DFT results

Formula, Symmetry, System, Method, Energy relative to the C2 order [meV/atom]
ordered Ta0.25Nb0.75P, "P1, #1", Cm ordered phase, DFT-PBEsol, 0.038